DFT results

HSE12s+SOC run on tetragonal BaSrCaTcO6 (I-4) finished: DOS near E_F (about ±0.4 eV) = 0.263 states/eV per atom
r2SCAN meta-GGA run on TiSi2 (P3212), Sn substituting for Si, 1 in 18 finished: DOS near E_F (about ±0.4 eV) = 0.390 states/eV per atom
HISS run on tetragonal Mg2LaSi2 (P4/mmm), Si_Mg^0, 40-atom supercell finished: DOS near E_F (about ±0.4 eV) = 0.285 states/eV per atom
HSE06 hybrid DFT run on monoclinic Cu4Zn8Sn (C2/m), Sn_Cu^0, 26-atom supercell finished: DOS near E_F (about ±0.4 eV) = 0.262 states/eV per atom